Simulation summary

trizinc diantimonide (space group Pn-3m) was studied in GGA-PBEsol, where its atomic volume equals 24.4 Å^3/atom.
Experiment gives Na3As (P63/mmc) a bulk modulus of 24.5 GPa (α). Within CHGNet 0.3.0 (machine-learned potential), Na3As (space group P63/mmc) is found to have a bulk modulus B_0 of 18 GPa.
Within PET-OMAD-S (machine-learned potential), AuAgIn (space group F-43m) is found to have a formation energy of -0.04 eV atom⁻¹.
Ga3NO3 (space group R-3m) was studied in LDA, where its calculated energy gap equals 1.55 eV.
Within GGA-PBE, Fe₄Co₃Ni (space group Cmmm) (+1.5% strain along [010], no Poisson relaxation) is found to have a net spin moment of 2.13 μB per atom.
hcp hafnium metal was studied in r²SCAN, where its average DOS within approximately ±0.2 eV of the Fermi level equals 0.676 states/eV per atom.
Mg2TiGeS6 (space group R3) was studied in GGA-PBE, where its calculated energy gap equals 0.29 eV.
Within GGA-PBEsol, Zn2SSe (space group P-4m2) is found to have an a of 3.889 Å, a unit-cell parameter c of 5.499 Å, a theoretical density of 4.828 g/cm³ and a mean nearest-neighbour (NN) spacing of 2.361 Å.